TiRu2IrO8 in P2/m, +1.6% axial strain along [100] at fixed cross-section
functional: vdW-DF2
density of states within about 0.4 eV of the Fermi level: 0.643 states/eV per atom
energy relative to the unstrained cell: 2.312 meV/atom
uniaxial stress, positive in tension: 3.911 GPa

Ti2NbNiSi8 in Pmm2
functional: GGA-PBE
density of states within about 0.4 eV of the Fermi level: 0.475 states/eV per atom

CoAgCu in P3m1
functional: optB88-vdW
density of states within about 0.4 eV of the Fermi level: 0.879 states/eV per atom
largest spin moment on one atom: 1.632 μB

Pt3Ni5Ge3Si5 in Pm
functional: r2SCAN meta-GGA
density of states within about 0.4 eV of the Fermi level: 0.284 states/eV per atom

Co2PAs2Cl in P2_1, +1.2% shear, axes [001] and [010]
functional: GGA-PBEsol
remark: doubtful: the average over energy may be far from the value at the Fermi level itself, and can even change the other way
density of states within about 0.4 eV of the Fermi level: 0.355 states/eV per atom

CdCrO2 in Cmmm
functional: GGA-PBEsol
density of states within about 0.4 eV of the Fermi level: 0.254 states/eV per atom
spin polarisation near the Fermi level: -21.35 %
largest spin moment on one atom: 3.272 μB

Zr3Si4C3Ge4 in R3m
functional: GGA-PBEsol
density of states within about 0.4 eV of the Fermi level: 0.442 states/eV per atom

Ba2YCu3O8 in P4/mmm
functional: r2SCAN meta-GGA
density of states within about 0.4 eV of the Fermi level: 0.450 states/eV per atom

Ag2Co2AlGaO6 in Pmm2, (001) in-plane biaxial strain of +2.4%
functional: GGA-PBEsol
remark: not the ground state
density of states within about 0.4 eV of the Fermi level: 0.481 states/eV per atom
spin polarisation near the Fermi level: -88.65 %
largest spin moment on one atom: 2.565 μB

TiV3O8 in Cmmm
functional: GGA-PBE
density of states within about 0.4 eV of the Fermi level: 0.479 states/eV per atom
spin polarisation near the Fermi level: 88.65 %
largest spin moment on one atom: 0.811 μB
energy relative to the Immm order: -1.330 meV/atom

CoNi3Si8 in C2/m
functional: MS2
density of states within about 0.4 eV of the Fermi level: 0.175 states/eV per atom

Mo4InS8 in F-43m
functional: rev-vdW-DF2
remark: doubtful
density of states within about 0.4 eV of the Fermi level: 0.372 states/eV per atom
spin polarisation near the Fermi level: -21.99 %

TaHf5C4Si2 in P-3m1
functional: GGA-PBE
density of states within about 0.4 eV of the Fermi level: 0.260 states/eV per atom

Ag2HgIn2S5 in P3m1
functional: PBE+D3(BJ)
remark: doubtful
density of states within about 0.4 eV of the Fermi level: 0.343 states/eV per atom

Co3NiSi8 in C2/m, (001) in-plane biaxial strain of +1%
functional: r2SCAN meta-GGA
density of states within about 0.4 eV of the Fermi level: 0.251 states/eV per atom

W4As3Te2I3 in Pm
functional: r²SCAN+rVV10
density of states within about 0.4 eV of the Fermi level: 0.436 states/eV per atom

HfNbSiGeO8 in I-4m2
functional: DFT-LDA
density of states within about 0.4 eV of the Fermi level: 0.306 states/eV per atom

Hf2TaNbC4 in Imma, Imma order with 62% unlike pairs
functional: GGA-PBEsol
density of states within about 0.4 eV of the Fermi level: 0.287 states/eV per atom

TiPtSi2 in Pmmm, -3.6% axial strain along [010] at fixed cross-section
functional: GGA-PBE
density of states within about 0.4 eV of the Fermi level: 0.541 states/eV per atom

CdTe5 in Pmna
functional: revPBE+D3(BJ)
density of states within about 0.4 eV of the Fermi level: 0.510 states/eV per atom

ZrWSn2Se4S4 in C2/m, (100) in-plane biaxial strain of +0.75%
functional: revPBE
remark: doubtful: the average over energy may be far from the value at the Fermi level itself, and can even change the other way
density of states within about 0.4 eV of the Fermi level: 0.466 states/eV per atom

ReMoO6 in P42_12, (100) in-plane biaxial strain of -2%
functional: optB88-vdW
density of states within about 0.4 eV of the Fermi level: 0.152 states/eV per atom

W3ReSe8 in P-6m2, under 3 GPa pressure
functional: PBE+D3(BJ)
remark: doubtful: the average over energy may be far from the value at the Fermi level itself, and can even change the other way
density of states within about 0.4 eV of the Fermi level: 0.243 states/eV per atom

ordered Ta0.5Nb0.5C in P-6, using the TaNbN2 cell parameters
functional: GGA-PBE
density of states within about 0.4 eV of the Fermi level: 0.565 states/eV per atom